Calculated properties

crystal & space group & method & result \\
\hline
O4RaW & I4_1/a & DFT (r2SCAN) & EFG tensor eigenvalue Vzz for Ra -13.9 ×10²¹ V/m²; electric field gradient asymmetry η at the radium nucleus 0.00; EFG tensor eigenvalue Vzz for W 8.16 ×10²¹ V/m²; electric field gradient asymmetry η at the tungsten nucleus 0.00; EFG tensor eigenvalue Vzz for O 1.63 ×10²¹ V/m²; electric field gradient asymmetry η at the oxygen nucleus 0.34 \\
HfOScZr2 & P4/mmm & DFT (r2SCAN) & magnitude of the Hf quadrupole coupling constant 229 MHz; maximum hafnium nuclear quadrupole resonance (NQR) frequency 49.1 MHz; EFG tensor eigenvalue Vzz for Zr 2.41 ×10²¹ V/m²; electric field gradient asymmetry η at the zirconium nucleus 0.01; magnitude of the Zr quadrupole coupling constant 10.3 MHz; maximum zirconium nuclear quadrupole resonance (NQR) frequency 3.08 MHz \\
Ca2O9P2Ti & Cc & DFT (r2SCAN) & calculated minimum vertical gap between the valence and conduction bands 3.35 eV \\
AlAu4BaMg2 & R-3m & DFT (r2SCAN) & Fermi-level DOS projected onto Ba 5d orbitals (per eV per Ba atom) 0.85; Fermi-level DOS projected onto Au 5d orbitals (per eV per Au atom) 0.077; Fermi-level DOS projected onto Al 3p orbitals (per eV per Al atom) 0.58 \\